GaAlAs2 (P3m1), +1% biaxial strain in the (0001) plane by r2SCAN0 => calculated minimum direct band gap 2.320 eV
HfAg2LiNaS4 (No. 111) by DSH => calculated minimum direct band gap 4.715 eV